Simulation summary

We ran r²SCAN with HSE06's shift on amorphous B67Zn33 oxide (remark: a learned potential made the glass) and found that its calculated Tauc gap is 5.28 eV and its refractive index at 633 nm is 1.628. We ran r2SCAN on amorphous Si87Ba7Al6 oxynitride with 65% N (remark: a learned potential made the glass) and found that its static dielectric constant is 8.28. When amorphous Al31Ca25Si25B19 oxide is calculated with r²SCAN with HSE06's shift (remark: a learned potential made the glass), the calculated Tauc gap is 6.34 eV and the refractive index at 633 nm is 1.608. We ran r²SCAN+rVV10 on amorphous 34.2In₂O₃–38.9SnO₂–16.1ZnO–10.7GeO₂ (mol%) (remark: a learned potential made the glass) and found that its density is 6.491 g/cm³, its Young's modulus is 112 GPa, its mean coordination of the cations is 5.55, its mean bond length is 2.097 Å and its formation energy is -1.76 eV/atom. When amorphous 56.2In₂O₃–34.4SnO₂–9.4ZnO (mol%) is calculated with r²SCAN+rVV10 (remark: a learned potential made the glass), the density is 6.737 g/cm³, the Young's modulus is 113 GPa, the mean coordination of the cations is 5.62, the mean bond length is 2.129 Å and the formation energy is -1.77 eV/atom. When amorphous 56.8ZrO₂–29.5SiO₂–13.6La₂O₃ (mol%) is calculated with r²SCAN with HSE06's shift (remark: a learned potential made the glass), the calculated Tauc gap is 5.44 eV and the refractive index at 633 nm is 1.961. When a-Al₀.₆₄Si₀.₂₄Ca₀.₁₂O₁.₁₉₃N₀.₂₄₄ is calculated with r²SCAN with HSE06's shift (remark: a learned potential made the glass), the calculated Tauc gap is 5.04 eV and the refractive index at 633 nm is 1.718. When amorphous 49SnO₂–37ZnO–14WO₃ (mol%) is calculated with r²SCAN+rVV10 (remark: a learned potential made the glass), the density is 6.422 g/cm³, the Young's modulus is 94.7 GPa, the mean coordination of the cations is 5.21, the mean bond length is 2.013 Å and the formation energy is -1.80 eV/atom.